Simulation summary

F5SVZn(100) surface (space group No. 2), outermost layer a half-occupied layer of F, subsurface S and, on the other side, outermost layer a half-occupied layer of F, subsurface F and F; r²SCAN; γ_avg: 0.30 J m⁻²; directionally averaged mean tensile surface stress f: 0.1 N/m
ordered CuIn0.5Al0.5Se0.5S1.5(100) surface (space group No. 1), outermost layer Cu, subsurface S and Cu and, on the other side, outermost layer S, subsurface In; r²SCAN; γ_avg: 0.50 J m⁻²; directionally averaged mean tensile surface stress f: -0.2 N/m
β-tellurium trioxide(0001) surface, outermost layer a half-occupied layer of O, subsurface Te; r²SCAN; γ_avg: 1.75 J m⁻²; offset of occupied surface levels above the VB edge: 1.70 eV; directionally averaged mean tensile surface stress f: 0.2 N/m
NiS6Ti3(0001) surface (space group No. 148), outermost layer Ni, subsurface 3 S and, on the other side, outermost layer 3 S, subsurface Ti; r²SCAN; γ_avg: 0.41 J m⁻²; directionally averaged mean tensile surface stress f: -0.6 N/m
B2CCe(0001) surface (space group No. 166), outermost layer Ce, subsurface Ce and B6C3 and, on the other side, outermost layer Ce, subsurface B6C3; r²SCAN; γ_avg: 1.68 J m⁻²; directionally averaged mean tensile surface stress f: 0.8 N/m
Ba9Nb10O30 (space group P-1), (100) surface, ending in half a plane of O over BaNb2O2 and, on the other side, ending in half a plane of O over Ba2Nb2O2, 4 O, Ba2Nb2O2, 4 O, Ba2Nb2O2, 4 O and Ba2Nb2O2; r²SCAN; γ_avg: 1.41 J m⁻²; directionally averaged mean tensile surface stress f: -0.7 N/m
Ag8Ca19N7(311) surface (space group No. 225), outermost layer 2 Ca (out of Ca7Ag), subsurface Ag, N, Ca5Ag (out of Ca7Ag) and 2 N and, on the other side, outermost layer 2 Ca (out of Ca7Ag), subsurface Ag, N, N, Ca5Ag (out of Ca7Ag) and 2 N; r²SCAN; γ_avg: 0.80 J m⁻²; directionally averaged mean tensile surface stress f: -0.1 N/m
BiGaPt2Zr2(001) surface (space group No. 122), outermost layer 2 Pt, subsurface Zr2GaBi and, on the other side, outermost layer Zr2GaBi, subsurface 2 Pt; r²SCAN; γ_avg: 1.90 J m⁻²; directionally averaged mean tensile surface stress f: 2.0 N/m
N7OTi8(311) surface (space group No. 225), outermost layer Ti (out of 3 Ti), subsurface Ti and, on the other side, outermost layer 2 Ti (out of 3 Ti), subsurface 4 N; r²SCAN; γ_avg: 2.46 J m⁻²; directionally averaged mean tensile surface stress f: 1.1 N/m
Ag3Ca4Sn(0001) surface (space group No. 166), outermost layer Ag, subsurface Ca, Ag, Ca and Sn and, on the other side, outermost layer Ca, subsurface Ag, Ca and Sn; r²SCAN; γ_avg: 0.75 J m⁻²; directionally averaged mean tensile surface stress f: 0.5 N/m
Ta3Te4(100) surface (space group No. 12), outermost layer Te, subsurface Ta; r²SCAN; γ_avg: 0.77 J m⁻²; directionally averaged mean tensile surface stress f: 0.1 N/m
double perovskite Ca2CrO6Ta(001) surface, outermost layer 2 O, subsurface CrTa and, on the other side, outermost layer Ca2O2, subsurface 2 O; r²SCAN+U; γ_avg: 1.48 J m⁻²; offset of occupied surface levels above the VB edge: 0.62 eV; lowest empty surface level below the bottom of the conduction band: 0.23 eV; directionally averaged mean tensile surface stress f: 1.0 N/m
BaIrSn3 (space group I4mm), (101) surface, ending in half a plane of Ba over Sn and Ir and, on the other side, ending in half a plane of Ba over Sn and Sn; r²SCAN; γ_avg: 0.82 J m⁻²; directionally averaged mean tensile surface stress f: 1.1 N/m
BaNbO3(10-11) surface (space group No. 194), outermost layer BaO3, subsurface BaO and, on the other side, outermost layer BaO, subsurface Nb; r²SCAN; γ_avg: 1.00 J m⁻²; directionally averaged mean tensile surface stress f: 0.5 N/m
cobalt digermanide (CoGe2) (space group No. 64), (001) slab, outermost layer 2 Ge, subsurface Ge and, on the other side, outermost layer Ge, subsurface 2 Co; r²SCAN; γ_avg: 1.54 J m⁻²; directionally averaged mean tensile surface stress f: 0.1 N/m
Ag5Ba(0001) surface (space group No. 191), outermost layer BaAg2, subsurface 3 Ag and, on the other side, outermost layer 3 Ag, subsurface BaAg2; r²SCAN; γ_avg: 0.78 J m⁻²; directionally averaged mean tensile surface stress f: 0.8 N/m
Au2NbS4V(0001) surface (space group No. 187), outermost layer S, subsurface V and, on the other side, outermost layer Au, subsurface S and Nb; r²SCAN; γ_avg: 0.86 J m⁻²; directionally averaged mean tensile surface stress f: 0.9 N/m
Fe3N8Sr8(001) surface (space group No. 12), outermost layer N, subsurface Sr; r²SCAN; γ_avg: 1.03 J m⁻²; directionally averaged mean tensile surface stress f: 0.4 N/m
chalcopyrite cadmium silicon arsenide(101) surface, outermost layer a half-occupied layer of As, subsurface Cd; r²SCAN; γ_avg: 0.74 J m⁻²; lowest empty surface level below the bottom of the conduction band: 0.31 eV; directionally averaged mean tensile surface stress f: 2.0 N/m
NiO6Pt2(0001) surface (space group No. 162), outermost layer 3 O, subsurface 2 Pt and, on the other side, outermost layer Ni, subsurface 3 O; r²SCAN; γ_avg: 0.74 J m⁻²; directionally averaged mean tensile surface stress f: -1.2 N/m
CoSn-type InNi(10-10) surface, outermost layer In, subsurface 2 Ni and, on the other side, outermost layer InNi, subsurface In; r²SCAN; γ_avg: 1.36 J m⁻²; directionally averaged mean tensile surface stress f: 0.5 N/m
CaGaIr2La(011) surface (space group No. 44), outermost layer Ga, subsurface Ir and Ca and, on the other side, outermost layer Ir, subsurface La; r²SCAN; γ_avg: 1.19 J m⁻²; directionally averaged mean tensile surface stress f: 0.6 N/m
YCu3O4 (space group Pm-3n), (110) surface, ending in CuO2 over Cu and, on the other side, ending in Cu over YO2; r²SCAN; γ_avg: 1.10 J m⁻²; directionally averaged mean tensile surface stress f: 0.4 N/m
Se5Zr(021) surface (space group No. 63), outermost layer 2 Se, subsurface Se and, on the other side, outermost layer Se, subsurface Se and Se; r²SCAN+rVV10; γ_avg: 0.30 J m⁻²; directionally averaged mean tensile surface stress f: 0.3 N/m